Calculated properties

Q: What does r2SCAN give for RbZr3C2O2 (space group R-3m)?
A: The e-ph-limited resistivity at 300 K, minimised over current direction is 14.63 μΩ cm.

Q: What does PBEsol give for Hf2P3Se (space group P4mm)?
A: The e-ph-limited resistivity at 300 K, minimised over current direction is 21.85 μΩ cm, the maximum-to-minimum directional resistivity ratio is 7.06, the resistivity due to phonon scattering at 77 K, calculated with Ziman's formula is 3.86 μΩ cm, the temperature coefficient of the phonon-limited resistivity at 300 K is 0.38 % per K, the τ_Drude(300 K) is 6.6 fs and the unscreened plasma energy ħω_p calculated with the PBEsol functional is 4.91 eV.